First-principles data

## GaSBr (No. 31), 2D sheet, 2 layers thick
r2SCAN+D3(BJ) results
average nearest-neighbour interatomic distance: 2.284 Å
distance between the outermost atomic planes: 13.76 Å
average interlayer distance d: 7.940 Å

## YNiCuSi2 (No. 119), (100) surface plane, film 9.8 angstroms in thickness
HSE06 hybrid DFT results
calculated electronic band gap: 0.00 eV

## CoPdNi (No. 156), gold-for-palladium substitution (site 1 of 4), Au doping level: 25%
DFT-LDA results
DOS near E_F (about ±0.4 eV): 1.303 states/eV per atom
spin polarization near the Fermi level: -57.65 %
largest local spin magnetic moment μ_spin: 1.742 μ_B

## Y3NbRu4 (P4/mmm), Co substituting for Ru (8-fold site), 1 in 16
HISS results
DOS near E_F (about ±0.4 eV): 0.294 states/eV per atom

## Fe5Co6Si (No. 71), (001) surface plane, film 5.9 angstroms in thickness
HSE06 hybrid DFT results
remark: doubtful: it includes the strain energy of another functional's geometry
specific surface energy: 2.83 J/m^2

## CsTlF2 (C2/m)
HSE06 hybrid DFT results
calculated minimum direct band gap: 4.914 eV

## ordered ZnS0.2Se0.4Te0.4 (No. 119), antimony-for-zinc substitution (next to 4 Te), sublattice concentration 1/15
r2SCAN meta-GGA results
lattice parameter a: 4.113 Å
c: 29.62 Å
⟨d_NN⟩ (dopant site, 4-fold coordination): 2.961 Å
volume change per atom: 3.208 %

## KGeTe3 (No. 2), (001) surface plane, film 13.0 angstroms in thickness
DFT-LDA results
remark: doubtful: it includes the strain energy of another functional's geometry
specific surface energy: 0.27 J/m^2

## LaInAl (No. 62)
mBEEF results
DOS near E_F (about ±0.4 eV): 0.651 states/eV per atom

## cuprite (copper(I) oxide), (311) surface plane, film 6.4 angstroms in thickness
r2SCAN meta-GGA results
ionization energy: 4.79 eV
experiment: Cu2O (Pn-3m): ionisation energy 5.15 eV (photoemission threshold)

## SmNbO4 (samarium niobate) (No. 15)
DFT (PBEsol) results
average volume per atom: 12.6 Å³ per atom

## MoRhCo2 (P3m1), (11-20) surface, 8.0 Å film
DFT (PBEsol) results
WF: 4.33 eV

## MgTe (magnesium telluride) (No. 136), neutral interstitial copper, 32 atoms per supercell
DFT-LDA results
calculated widest DOS gap near the Fermi level E_F: 1.518 eV
calculated occupied-unoccupied gap: 0.000 eV
experiment: undoped MgTe (phase not stated): band gap 3.5 eV (approximate value)

## Sc3Ru2Ir (No. 164), (10-10) surface plane, film 11.7 angstroms in thickness
vdW-DF results
WF: 3.23 eV

## CsTiTe2 (No. 15), (001) surface plane, film 11.8 angstroms in thickness
r2SCAN meta-GGA results
ionization energy: 4.36 eV

## τ-MnAl (P4/mmm), Ga substituting for Al, 1 in 16
DFT (PBEsol) results
substitution energy: 0.16 eV

## CsNi2F6 (No. 141), neutral fluorine vacancy, 36-atom supercell, elemental reference states
DFT (PBEsol) results
formation energy E_f: 2.98 eV

## Na3HgF6 (R3), Au substituting for Hg, 1 in 4
DFT (PBEsol) results
remark: doubtful: the average over energy may be far from the value at the Fermi level itself, and can even change the other way
DOS near E_F (about ±0.4 eV): 0.516 states/eV per atom

## Sr3Mg2Zn7 (No. 12), (100) surface plane, film 14.0 angstroms in thickness
SG4 results
DOS near E_F (about ±0.2 eV): 0.597 states/eV per atom

## YScInN3 (No. 5), neutral indium vacancy (site 2 of 2), 48 atoms per supercell
HSE06 hybrid DFT results
calculated widest DOS gap near the Fermi level E_F: 2.683 eV
calculated occupied-unoccupied gap: 0.000 eV

## YBiSb4O8BrCl (No. 107)
SG4 results
calculated electronic band gap: 0.50 eV

## HgGeSe (No. 156), (11-20) surface plane, film 3.9 angstroms in thickness
r2SCAN meta-GGA results
calculated electronic band gap: 1.29 eV

## ordered Cd0.6Zn0.4Se0.2Te0.8 (No. 44), (010) surface plane, film 4.4 angstroms in thickness
HSE06 hybrid DFT results
calculated minimum direct band gap: 2.392 eV

## Hf2NiCu3Al2 (No. 156), (11-20) surface plane, film 4.1 angstroms in thickness
DFT (PBEsol) results
specific surface energy: 2.02 J/m^2

## ordered Sn0.6Ge0.4S0.4Se1.6 (No. 164), bismuth-for-sulfur substitution, sublattice concentration 1/6
r2SCAN+D3(BJ) results
remark: doubtful: it includes the strain energy of another functional's geometry
substitution energy: 2.99 eV

## Ti2FePtSb2 (No. 43), silicon-for-antimony substitution, sublattice concentration 1/8
r2SCAN meta-GGA results
total spin magnetic moment of the cell: 1 μ_B
largest local spin magnetic moment μ_spin: 1.545 μ_B

## ordered In0.5Al0.5As0.25Sb0.75 (No. 8), phosphorus-for-arsenic substitution (next to 3 Al and 1 In), sublattice concentration 1/6
r2SCAN+D3(BJ)-ATM results
remark: doubtful: it includes the strain energy of another functional's geometry
substitution energy: 0.17 eV

## ordered Mg0.25Cd0.25Zn0.5Te (No. 160), neutral tellurium vacancy (next to 3 Mg and 1 Zn), 32-atom supercell, elemental reference states
r2SCAN+D3(BJ) results
remark: doubtful: it includes the strain energy of another functional's geometry
formation energy E_f: 3.98 eV

## TaMoS2Se2 (No. 10), 2D sheet, 2 layers thick
HSE06+D3(BJ) results
calculated electronic band gap: 0.00 eV

## MgLa2Al (No. 123), (110) surface plane, film 8.0 angstroms in thickness
HSE06 hybrid DFT results
remark: doubtful: the cells may differ in a second way, such as a distortion that only some of them made, so their differences needn't come from the stated change
WF: 3.22 eV

## Ca3Pt2Ge3 (P21/m), neutral Ge vacancy (9-fold site), 32-atom cell
DFT (PBEsol) results
DOS near E_F (about ±0.4 eV): 0.505 states/eV per atom

## BaZn2Bi2 (No. 139), (100) surface plane, film 5.0 angstroms in thickness
r2SCAN meta-GGA results
DOS near E_F (about ±0.2 eV): 0.633 states/eV per atom